Computed values

PBE0-D3(BJ)//ωB97X-D3(BJ) run on gas-phase DI channel e⁻ + C2F5CN → 2e⁻ + CF2CF2CN⁺ + F, parent molecule: pentafluoropropionitrile finished: thermodynamic energy threshold E_thr at 0 K = 14.60 eV
ωB97M-V//ωB97X-D3(BJ) run on ionizing electron–Ir(CO)(NH3) collision in the gas phase that yields the Ir(NH3) cation, a neutral CO fragment and 2 free electrons (remark: not checked against measurements; unsure, as CCSD(T) disagrees) finished: thermodynamic energy threshold E_thr at 0 K = 9.98 eV
ωB97M-V//ωB97X-D3(BJ) run on gas-phase electron-impact dissociative ionization GaCl3(NH3) + e⁻ → NH3⁺ + GaCl3 + 2e⁻ (remark: not checked against measurements) finished: thermodynamic energy threshold E_thr at 0 K = 11.41 eV
CCSD(T)//ωB97X-D3(BJ) run on the gas-phase dissociative ionization e⁻ + C3H6 → C2H3 + CH3⁺ + 2 e⁻, parent molecule: propene finished: thermodynamic energy threshold E_thr at 0 K = 14.08 eV
r2SCAN-D4//ωB97X-D3(BJ) run on gas-phase dissociative ionization e⁻ + InMe2F → InMeF + CH3⁺ + 2 e⁻ (remark: not checked against measurements) finished: thermodynamic energy threshold E_thr at 0 K = 12.52 eV
B2GP-PLYP-D3(BJ)//ωB97X-D3(BJ) run on gas-phase dissociative ionization e⁻ + Ni(CO)3(PMe3) → Ni(CO)2(PMe3)⁺ + CO + 2 e⁻ (remark: not checked against measurements; the double hybrid and the other functionals disagree) finished: thermodynamic energy threshold E_thr at 0 K = 10.16 eV
CCSD(T)//ωB97X-D3(BJ) run on gas-phase dissociative electron attachment e⁻ + SiHMe(OEt) → SiHMe + OEt⁻ (remark: not checked against measurements) finished: thermodynamic energy threshold E_thr at 0 K = 2.12 eV
PBE0-D3(BJ)//ωB97X-D3(BJ) run on gas-phase dissociative ionization e⁻ + Ir(hfac)(C2H4)2 → Ir(C2H4)2 + hfac⁺ (rearranged) + 2 e⁻, hfac: hexafluoroacetylacetonato (remark: not checked against measurements) finished: thermodynamic energy threshold E_thr at 0 K = 14.09 eV
ωB97M-V//ωB97X-D3(BJ) run on dissociative attachment process e + GeF2Br → Br⁻ + GeF2 in the gas phase (remark: not checked against measurements) finished: thermodynamic energy threshold E_thr at 0 K = -2.29 eV
B2GP-PLYP-D3(BJ)//ωB97X-D3(BJ) run on gas-phase dissociative electron attachment e⁻ + SnMeCl3 → SnCl3 + CH3⁻ (remark: not checked against measurements) finished: thermodynamic energy threshold E_thr at 0 K = 2.90 eV
CCSD(T)//ωB97X-D3(BJ) run on gas-phase electron-impact dissociative ionization ZnCl(NH2) + e⁻ → NH2⁺ + ZnCl + 2e⁻ (remark: not checked against measurements) finished: thermodynamic energy threshold E_thr at 0 K = 14.76 eV
ωB97M-V//ωB97X-D3(BJ) run on the gas-phase dissociative electron attachment e⁻ + (SiMe2OMe)2O → CH3OSi(CH3)OSi(CH3)2OCH3⁻ + CH3, parent molecule: 1,3-dimethoxytetramethyldisiloxane (remark: not checked against measurements) finished: thermodynamic energy threshold E_thr at 0 K = 2.77 eV